Y$_{4}$C$_{7}$ [P2$_{1}$/c], mobile holes (h⁺) / HSE06 + spin-orbit coupling / Seebeck coefficient α for a doping density of 1e+18/cm³ at 300 K 462 μV/K / Seebeck coefficient α for a doping density of 1e+19/cm³ at 300 K 273 μV/K / Seebeck coefficient α for a doping density of 1e+20/cm³ at 300 K 132 μV/K / Seebeck coefficient α for a doping density of 1e+21/cm³ at 300 K 39 μV/K
ZnSnSb2 [I-42d] / r2SCAN + spin-orbit coupling (remark: The undoped crystal's own electrons and holes change the coefficient by 10 μV/K or more up to 10¹⁸ per cm³ at 300 K, up to 10¹⁹ at 600 K and up to 10²⁰ at 900 K, and the second set's often at heavier doping and lower temperature too. Those values, of which some even have their sign reversed, hang on the gap, and on giving electrons and holes the same relaxation time. r2SCAN usually makes a gap too narrow) / intrinsic a-axis conductivity per unit relaxation time (σ$_{a}$/τ) at T = 300 K 0.19 ×10¹⁸ per Ω m s / intrinsic a-axis conductivity per unit relaxation time (σ$_{a}$/τ) at T = 600 K 0.96 ×10¹⁸ per Ω m s / intrinsic a-axis conductivity per unit relaxation time (σ$_{a}$/τ) at T = 900 K 3.0 ×10¹⁸ per Ω m s / undoped conductivity σ along lattice vector c divided by scattering time τ at 300 K 0.17 ×10¹⁸ per Ω m s / undoped conductivity σ along lattice vector c divided by scattering time τ at 600 K 0.88 ×10¹⁸ per Ω m s / undoped conductivity σ along lattice vector c divided by scattering time τ at 900 K 2.7 ×10¹⁸ per Ω m s